According to rev-vdW-DF2, SnPtS4 (P3m1) has a hole mass (harmonic mean over directions) of 1.071 m_e, a shear modulus (Hill average) of 25.79 GPa, a Young's modulus (Hill average) of 64.58 GPa, an elastic constant C11 of 153.3 GPa and an elastic constant C12 of 44.07 GPa. According to GLLB-SC, Ta2MoO8 (No. 35) (pressure: 15 GPa) has a hole mass (harmonic mean over directions) of 2.308 m_e.